DFT results

When H2O on W(110) precovered with 0.5 ML O in threefold hollow sites, (2×1) cell (non-dissociative adsorption, θ = 0.88 nm⁻²) is calculated with r²SCAN+rVV10, the Bader charge on the adsorbate (net, positive for electron loss) is 0.05 e and the work function change upon adsorption is -0.62 eV.